Computed values

compound & space group & case & functional & remark & result \\
\hline
nickel monosilicide & Pnma, orthorhombic & P$_\text{i}$ migration, P on the Ni site with that atom kicked out in the ground state, along the fastest diffusion direction, [010] & PBEsol + harmonic transition-state theory on rescaled r2SCAN geometries and vibrations & not checked against measurements; one saddle of the network is mostly a move of host atoms, with an assumed prefactor; most of the impurity would be trapped at vacancies, so a measured diffusivity would be lower; reaching this path from the most stable site may cost more & log₁₀ D (D in m²/s) at 100 °C -25.8; log₁₀ D (D in m²/s) at 400 °C -17.4; log₁₀ D (D in m²/s) at 800 °C -13.5; apparent activation energy of the diffusion coefficient at 400 °C 1.40 eV; log10 of the diffusion pre-exponential factor D$_{0}$ (m²/s) at 400 °C -6.9 \\
Si2N2O & Cmc21 & N on O's site next to a vacancy of O, charge +2, spin 1/2, about Cs symmetry, nucleus: N with 3 Si at 1.70 to 1.73 Å, 2.78 Å from the atom with the most spin, mean of 2 alike & r2SCAN on HSE06 geometries & in a test radical the isotropic part was over 25% off the all-electron value & isotropic hyperfine parameter A$_{iso}$ of ¹⁴N 2.35 MHz; dipolar hyperfine coupling T of ¹⁴N (A∥ = A$_{iso}$ + 2T) 2.51 MHz \\
borophosphosilicate glass with three B and two P to 14 Si (modelled as Si28B6P4O75) & - & reaction B-O + H2O → B-OH + H-O of one molecule with one B-O bond, at one 1.37 Å bond picked as typical, with the attacked B bonded to 3 O, and the leaving O to 1 B and 1 Si at an angle of 138° to the bond & rev-vdW-DF2 on r2SCAN+rVV10 geometries & the same calculation in r2SCAN+rVV10 missed its lab check on reaction energies; the glass is a bond-switching model & energy of reaction from the separated gas molecule and glass, negative when energetically favored -0.13 eV \\
borosilicate glass (4 B : 15 Si) with a single Ga interstitial & - & q = 0, ensemble mean over amorphous models, lowest-energy site in each & r2SCAN & not checked against measurements; the glass is a bond-switching model & insertion energy relative to bulk Ga 2.42 eV; solution energy (atomic Ga reference) -0.42 eV \\
non-crystalline In–Ga–Zn oxide with [In]:[Ga]:[Zn] = 1:1:4 & - & O atom (bonded to 1 Ga and 3 Zn; 3.79 Å from the defect) at interstitial H (charge -1; as a hydroxyl; nearest metals Ga at 2.5 Å, Zn at 2.6 Å, Zn at 2.6 Å, In at 2.6 Å and Zn at 2.7 Å) & HSE06 on r2SCAN geometries & such values missed their lab check; a learned potential made the glass; it may ionize in a larger cell; metals trap two of the electrons, and in HSE06 such forms are almost never as stable as charge +1; the sign means little, as η is near 1 & ¹⁷O C_Q -2.52 MHz \\
rock salt Al0.83Sc0.17N with Y on 8.33% of the cation sites & - & stress-free, one quasi-random Al36Sc8Y4N48 cell & r2SCAN+rVV10 & - & unit-cell volume per cation site 18.76 Å3 \\
P42/nmc tetragonal Hf$_{0.5}$Zr$_{0.5}$O$_{2}$, Ba on 6.25% of cation sites, compensating O vacancies on 3.12% of O sites & - & -2% biaxial strain relative to the polar phase's (111) plane, lowest-energy orientation for this phase, one Hf$_{15}$Zr$_{15}$Ba$_{2}$O$_{62}$ SQS cell & r2SCAN & not checked against measurements; the tetragonal cell is distorted, and is tetragonal only on average & ε$_{∞}$ (mean) 4.78 \\
polar o-Hf$_{0.5}$Zr$_{0.5}$O$_{2}$ co-doped on the cation sublattice with Lu (12.5%) and Ta (12.5%) & - & no applied stress, one SQS realization with cell contents Hf$_{12}$Zr$_{12}$Lu$_{4}$Ta$_{4}$O$_{64}$ & r2SCAN+rVV10 & - & unit-cell volume per cation site 33.54 Å3; mean polar displacement of the anions from their fluorite sites 0.287 Å \\
gas-phase ligand-exchange reaction MoOCl$_{4}$ + AlI$_{3}$ → MoOCl$_{3}$I + AlClI$_{2}$ & - & - & PBE0-D3(BJ)//ωB97X-D3(BJ) & not checked against measurements & Δ$_{r}$H(298 K) -10.1 kJ/mol \\
gas-phase reaction Li(NEtMe) → Li(NHMe) + C2H4 & - & - & CCSD(T)//PBE0-D3(BJ) & not checked against measurements & ΔH$_{rxn}$ at 298 K 83.5 kJ/mol \\
bare Rh(111) & - & Zn atom (in CH3Zn; bonded to C, and to 3 Rh of the surface) of reacted ZnMe2 (split into CH3Zn (on Rh) and CH3 (on Rh)), coverage 1.01 per nm² & r2SCAN ΔSCF on r2SCAN+rVV10 geometries & its lab check passed, but had no case like this; its calibration, in a metal, may not carry over; other products may be lower & Zn 2p3/2 core-level binding energy (CLBE, Fermi-level reference, aligned to one measured peak) 1020.75 eV \\
[TiO(C$_{2}$F$_{3}$O$_{2}$)(OH)(H$_{2}$O)$_{3}$](aq) & - & octahedral, singlet, ligand bound by 1 carboxyl O; ligand, in any protonation state: trifluoroacetate & ωB97M-V/SMD//B3LYP-D4 with 12 explicit outer waters & - & sum of IAO charges on the outer-shell water molecules 0.17 e \\
a-InGaZnO$_{4}$ at a low density of 5.53 g/cm³ & - & O atom (bonded to 2 Ga and 1 Zn; 3.15 Å from the defect) at an O vacancy holding one H (charge +1; as H on metal; the missing O was bonded to 1 In, 2 Ga and 1 Zn; nearest metals Ga at 1.7 Å, In at 2.5 Å, Ga at 2.6 Å, Zn at 2.7 Å and Ga at 3.4 Å) & r2SCAN & such values missed their lab check; a learned potential made the glass & ¹⁷O C_Q 5.14 MHz; asymmetry parameter of the nuclear quadrupole interaction 0.60 \\
gas-phase dissociative electron attachment e⁻ + NbO(OMe)2 → NbO(OMe)⁻ + OCH3 & - & - & CCSD(T)//ωB97X-D3(BJ) & not checked against measurements; some of this molecule's thresholds have a large triples correction; a ground state's spin is unsure & 0 K thermochemical threshold energy 3.95 eV \\
unsupported 8-cation-layer (011) slab cleaved from ferroelectric o-ZrO$_{2}$ (Pca21) & - & polarized along c, with OH⁻ and H⁺ bound to the positive and negative surfaces respectively, each at a coverage of 2 per 38 Å² & one-shot HSE06 on r2SCAN+rVV10 orbitals and geometries & this method missed its lab check; sensitive to the arrangement of H; the k-mesh can miss a band edge & ionization energy (IE) from the bulk VBM at the face with positive polarization charge 6.61 eV; ionisation energy from the bulk band edge (polarisation's negative face) 6.05 eV \\
tungsten & Im$\bar{3}$m, cubic & substitutional zirconium dopant (ZrW) & r2SCAN + defect scattering theory & spin-orbit coupling would change it & dilute-limit defect resistivity per at.% 1.85 μΩ cm per at.% \\
Cu2O(100) with 5.6 bridging OH per nm² (a model of copper's native oxide) & - & reaction HfCl4 → HfCl3* + Cl* at a full inhibitor layer of bis(dimethylamino)dimethylsilane (bound by SiMe2(NMe2)2 + H* → SiC4H12N* + C2H7N; 1.4 per nm²), 1.43 nm² cell & optB88-vdW//r2SCAN+rVV10 & not checked against measurements; in the adsorbed product the ligand only bridges to the surface & reaction energy to the adsorbed products, relative to the separated reactants -1.24 eV \\
hydroxylated α-cristobalite SiO$_{2}$(101) (single silanols, 4.9 OH/nm²) & - & Cl atom (in Cl3GaHHfO2; bonded to Hf; one of 3 alike) of the adsorbed product of the step Ga-O-H* + HfCl4 → Ga-O-HfCl3* + HCl (earlier: GaMe3 binds at O-H and loses Me as CH4, then H2O replaces the grafted group's Me with OH, releasing CH4 (twice)), adsorbed at an areal density of 0.61/nm² & PBEsol ΔSCF on r2SCAN+rVV10 geometries & its lab check passed, but had no case like this; the product may have lower forms & chlorine 2p3/2 ionisation energy referred to the adsorbate-free surface's vacuum level after calibration against a single measured line 204.33 eV \\
pristine TiN (100) facet & - & adsorbed product of the step RuO4 → RuO3* + O*, adsorbed at an areal density of 0.86/nm² & r2SCAN on r2SCAN+rVV10 geometries & may be in another magnetic state; the product may have lower forms & work function with the adsorbate present 4.82 eV \\
Ru(10$\bar{1}$1) with adsorbed CHC(O)CHCO & - & - & rev-vdW-DF2 & this method missed its lab check & ΔE$_{f}$ (vs. CH$_{4}$(g), H$_{2}$O(g), H$_{2}$(g)) 3.69 eV \\
niobium trialuminide & I4/mmm, tetragonal & aluminum-on-niobium antisite defect (AlNb), Al3Ti-type structure & RPBE + dilute-defect thermodynamics & not checked against measurements & effective formation energy at 300 °C in the stoichiometric crystal 2.61 eV; E$_{f}$^eff (300 °C, 0.2 at.% excess Al) 0.45 eV; E$_{f}$^eff (300 °C, 0.2 at.% excess Nb) 4.23 eV \\
an isolated pair of neutral Ne and V atoms & - & lowest electronic state found, spin-unrestricted & scalar-relativistic r2SCAN & - & twice the total spin projection (2S_z) at 1.5 Å 5; twice the total spin projection (2S_z) at 1.6 Å 5; twice the total spin projection (2S_z) at 1.8 Å 5; twice the total spin projection (2S_z) at 2 Å 5; twice the total spin projection (2S_z) at 2.2 Å 5; twice the total spin projection (2S_z) at 2.4 Å 5 \\
gaseous Ge(NHMe)(NEtMe) & - & name: (ethylmethylamido)(methylamido)germanium & ωB97X-D3(BJ) & - & E$_{ZPE}$ 4.515 eV \\
the gas-phase dissociative ionization e⁻ + GeMe2I → GeMe2⁺ + I + 2 e⁻ & - & - & CCSD(T)//ωB97X-D3(BJ) & not checked against measurements & 0 K thermochemical threshold energy 9.79 eV \\
bare NiAl(110) & - & surface Al atom (bonded to 6 Ni and 4 Al, and to F of the adsorbate; 0.1 Å above the adsorbate-free surface's top heavy atom; one of 2 alike) beside reacted XeF2 (split into Xe (with no bond to the surface) and 2 × F (on Al)), coverage 1.08 per nm² & RPBE ΔSCF on r2SCAN+rVV10 geometries & its lab check passed, but had no case like this; other products may be lower & binding energy offset of the aluminum 2p3/2 photoemission peak from the substrate's own peak 0.49 eV \\
second intermediate in the aqueous cleavage of the Ge-Si bond of Ge(SiH3)(OH)2-SiH3 (a cluster model of SiGe) by F⁻ & - & no further explicit waters, etchant at 1 mol/L, associative path; at this point: with the bond broken and a new group on the center & ωB97M-V/SMD//B3LYP-D4 & - & intrinsic atomic orbital (IAO) charge on the Ge center 1.37 e; charge of the departing Si atom in the intrinsic atomic orbital basis -0.29 e; Wiberg bond order of the new Ge–F bond 0.57 \\
amorphous Si$_{3}$N$_{4}$, surface groups: 4.3 NH$_{2}$/nm² + 4.3 NH/nm² & - & reaction N-H* + Hf(OiPr)4 → N-Hf(OiPr)3* + iPrOH (Hf(OiPr)4 = tetraisopropoxohafnium) at a full inhibitor layer of acetylacetone (enol) (bound by Hacac + NH2* → C5H7O2* + NH3; 3.4 per nm²), less one molecule per cell,, 1.16 nm² slab cell, gas phase at 10 Pa & transition-state theory on ωB97M-V//r2SCAN+rVV10 & not checked against measurements; crowded by its periodic images; from a constrained structure, not a true saddle; its edge-sharing tetrahedra may be unusually reactive; one patch of a glass that a learned potential made; the slab has a lower form; with estimated vibrations & Arrhenius E$_{a}$ of the reaction from the adsorbed state at 250 °C 2.48 eV; common logarithm of the forward reaction rate coefficient (per second, from the adsorbed state) at 250 °C -10.8 \\
GeSi3 & P-4m2 & Nb on Ge's site, an ordered alloy & r2SCAN with HSE06 band edges & this method missed its lab check & maximum stable charge state, q$_{max}$ 1 e; lower limit of the stable charge states -1 e \\
Si-C bond-breaking step in wet etching of low-k SiCOH (modeled by the Si(OSiH$_{3}$)(OH)$_{2}$-CH$_{3}$ cluster) by aqueous OH⁻ & - & 3 additional explicit water molecules, 1 M etchant, associative mechanism & LC-ωPBE-D3(BJ)/SMD//B3LYP-D4 & this method missed its lab check; the change with temperature is unreliable; B3LYP-D4 and ωB97M-V disagree, so the saddle may be misplaced & log10 of the Eyring rate constant per bond (s⁻¹) at 80 °C and 1 M etchant -9.1 \\
wurtzite GaN alloyed with Gd at 8.33% of the cation sites & - & (0001) layer under equibiaxial strain of -3%, one Ga$_{44}$Gd$_{4}$N$_{48}$ special quasi-random cell, domain-wall-free polarity inversion through the h-BN-like layered structure & HSE06 on r2SCAN+rVV10 geometries & 4f levels left out & computed E$_{gap}$ (at the transition state) 2.52 eV \\
zincblende SiGe & - & silicon vacancy (VSi), an ordered alloy, charge -2, spin 1, about C3v symmetry, nucleus: Si with 4 Ge at 2.40 to 2.41 Å, 6.22 Å from the atom with the most spin, mean of 6 alike & r2SCAN on HSE06 geometries & the ground state is unsure & spin density integrated over the atom's Voronoi cell 0.017 electrons \\
amorphous HfO$_{2}$ with 6.7 OH/nm² & - & PCl3 adsorbed, 1.19 nm² surface unit cell & transition-state theory on HSE06-D3(BJ)//r2SCAN+rVV10 & not checked against measurements; one patch of a glass that a learned potential made & E$_{a}$(molecular desorption, 250 °C) in the Arrhenius rate law 0.85 eV; log10(k$_{des}$/s⁻¹) for molecular desorption at 150 °C 6.1; log10(k$_{des}$/s⁻¹) for molecular desorption at 250 °C 8.1; log10(k$_{des}$/s⁻¹) for molecular desorption at 350 °C 9.4; log10(k$_{des}$/s⁻¹) for molecular desorption at 450 °C 10.3 \\